First-principles data

orthorhombic ordered Zr₀.₅Ti₁.₅Pd (Amm2)
functional: EAM (force field)
Hill-averaged shear modulus G_H: 26.71 GPa
isotropic Young's modulus in the Voigt–Reuss–Hill (VRH) scheme: 75.45 GPa
max. Γ phonon freq. (computed cell): 253.5 cm⁻¹
mixing energy relative to Zr₂Pd and Ti₂Pd in the I4/mmm structure: -41.31 meV/atom
Hill-averaged Poisson ratio: 0.412
v_L (polycrystal): 5.091 km/s

orthorhombic MoNi₅ intermetallic (Cmmm)
functional: MACE-MPA-0 (machine-learned potential)
bulk elastic modulus: 204 GPa

LaScS3 (Cmcm)
functional: MACE-MPA-0 (machine-learned potential)
enthalpy of formation: -2.09 eV per atom

cubic ordered Cd₀.₇₅Hg₀.₂₅Te (P4̄3m)
functional: PET-OMat-S (machine-learned potential)
mixing energy relative to CdTe and HgTe in the F4̄3m structure: 3.479 meV/atom

trigonal CsK₂ScP₂O₈ (P3̄m1), +2.4% axial strain in the [112̄0] direction
functional: GGA-PBEsol
remark: without LO-TO splitting
highest Γ-point phonon frequency: 1139 cm⁻¹

tetragonal cesium calcium thallium fluoride CsCaTlF₄ (I4mm)
functional: GGA-PBEsol
lowest optical-branch frequency at the BZ center (negative for an imaginary mode): -67.19 cm⁻¹
direction-averaged optical dielectric constant: 2.760
long-wavelength index of refraction (isotropic average): 1.661
birefringence Δn (n_e − n_o): 0.008

tetragonal Mg₃BN₃ (magnesium boronitride) (P4/mmm), biaxial ε_∥ = +3%, (001) plane
functional: vdW-DF-cx
lowest optical-branch frequency at the BZ center (negative for an imaginary mode): 145.6 cm⁻¹

Be2ZnSe3 (Cc), +3.6% biaxial strain in the (001) plane, other dimensions held
functional: HSE06
calculated smallest direct gap: 3.521 eV

Tl2Ga2S2TeSe (Pm)
functional: r²SCAN
remark: doubtful: it relaxed to a cell whose proportions differ from the given one's by over 8%
m_h* (harmonic average over directions): 0.770 m_e

cubic vanadium cobalt selenide VCo₃Se₄ (P4̄3m)
functional: LDA
Hill-averaged Poisson ratio: 0.343
v_L (polycrystal): 3.871 km/s
isotropic aggregate V_S: 1.891 km/s
Debye temperature from elastic wave velocities: 243.1 K

tetragonal manganese silver gold sulfide MnAg₂AuS₄ (I4̄2m), biaxial ε_∥ = +1%, (001) plane
functional: HSE06
net magnetization: 0.25 μ_B/atom

trigonal CaMgAu₂In₂ intermetallic (P3̄m1), at the lattice parameters of SrMgAu₂In₂
functional: r²SCAN
density of states within about 0.2 eV of the Fermi energy: 0.348 states/eV per atom

cubic Sr₆SnSiO₂ (Fm3̄m)
functional: PBEsol+D3(BJ)
volume: 24.8 Å³/atom

tetragonal GeS₂ (germanium disulphide) (I4̄2d), under an applied pressure of 4 GPa
functional: r²SCAN
lowest optical-branch frequency at the BZ center (negative for an imaginary mode): 117.0 cm⁻¹
average κ_L at room temperature: 7.102 W/mK
phonon thermal conductivity κ_ph in the plane normal to c at room temperature: 5.554 W/mK
κ_L,c(300 K): 10.20 W/mK
direction-averaged lattice contribution to the thermal conductivity at room temperature with every element isotopically pure: 7.367 W/mK

orthorhombic Pt₂Cu₃Ag₃ intermetallic (Fmmm)
functional: GGA-PBEsol
bulk elastic modulus: 173 GPa

tetragonal HfRh₂Cu intermetallic (P4/mmm)
functional: rev-vdW-DF2
remark: without LO-TO splitting
highest Γ-point phonon frequency: 207 cm⁻¹

tetragonal SrCa₂LaIr intermetallic (P4/mmm)
functional: MS-B86bl
density of states within about 0.2 eV of the Fermi energy: 0.752 states/eV per atom

tetragonal yttrium lutetium indium oxide Y₂LuInO (P4/mmm), under an applied pressure of 15 GPa
functional: GGA-PBEsol
density of states within about 0.2 eV of the Fermi energy: 0.453 states/eV per atom

beta-titanium(III) bromide (P6₃/mcm), under an applied pressure of 1 GPa
functional: LDA
remark: doubtful: the average over energy may be far from the value at the Fermi level itself, and can even change the other way
density of states within about 0.2 eV of the Fermi energy: 1.139 states/eV per atom

rhombohedral strontium silver fluoride SrAg₆F₈ (R3̄), +3% uniaxial deformation along [11̄00], cell otherwise fixed
functional: PET-MAD-S 1.6 (machine-learned potential)
E_strained − E_unstrained: 2.826 meV/atom
stress along the uniaxial loading direction (positive for tension): 1.862 GPa

tetragonal TaAgNiCu intermetallic (I4̄m2)
functional: WC
calculated band gap: 0.00 eV

AuPbAs (P3m1)
functional: rMS-RPBEl
density of states within about 0.2 eV of the Fermi energy: 0.182 states/eV per atom

orthorhombic RbKBr₂F₂ (Cmcm), biaxial ε_∥ = -1.5%, (100) plane
functional: r²SCAN
longest F bond length in the first coordination shell: 2.848 angstrom
ε_⊥ (normal to the (100) plane): 1.036 %

orthorhombic GaAlBP₃ (C222₁)
functional: r²SCAN
enthalpy of formation: -0.45 eV per atom